{"formula": "GdFe6Ag2Sn4", "sg": "P6/mmm, #191", "xc": "PBE+U", "net spin moment [μB/atom]": 0.5}
{"formula": "ordered Si0.75Ge0.25O2", "sg": "Pmmm, #47", "xc": "r2SCAN meta-GGA", "maximum first-shell bond length around oxygen [Å]": 1.887}
{"formula": "La3Al", "sg": "Pm-3m, #221", "xc": "DFT (PBEsol)", "average volume per atom [A^3/atom]": 29}
{"formula": "Mg2CeCu9", "sg": "P63/mmc", "xc": "r2SCAN+D3(BJ)", "remark": "doubtful", "average DOS within approximately ±0.4 eV of the Fermi level [states/eV per atom]": 0.796}
{"formula": "Ti3Co3GeSi2", "sg": "P-62m", "xc": "r2SCAN meta-GGA", "ΔE_f [eV/atom]": -0.7}
{"formula": "Ga2AlAs2Sb", "sg": "Cm, #8", "case": "under uniaxial strain of -1.5% in the [001] direction", "xc": "DFT (PBE)", "maximum first-shell bond length around gallium [Å]": 2.668, "average transverse strain [%]": 0.473}
{"formula": "ordered In0.5Ga0.25Al0.25N", "sg": "Pc, #7", "case": "biaxially strained by +1.6% in the (001) plane", "xc": "DFT-LDA", "theoretical bandgap [eV]": 0.8}
{"formula": "Ta4WTi2C7", "sg": "Cm, #8", "case": "biaxially strained by -2.4% in the (001) plane", "xc": "r2SCAN meta-GGA", "remark": "doubtful: the average over energy may be far from the value at the Fermi level itself, and can even change the other way", "average DOS within approximately ±0.4 eV of the Fermi level [states/eV per atom]": 0.299}